CAM-B3LYP gives HgAg<sub>2</sub>GeSSe<sub>3</sub> in Cm a calculated minimum vertical band gap of 3.104 eV. SCAN0 gives C<sub>18</sub>H<sub>4</sub>I<sub>4</sub>N<sub>4</sub>S<sub>4</sub> in P-1 a calculated minimum vertical band gap of 3.111 eV. DFT (PBEsol) gives CuAu<sub>2</sub>SbO<sub>4</sub> in P1 a volume per atom of 14.7 Å3/atom. PET-MAD-S 1.6 (machine-learned potential) predicts that Au<sub>2</sub>SrGeO<sub>4</sub> in I222 has a volume per atom of 16.8 Å3/atom.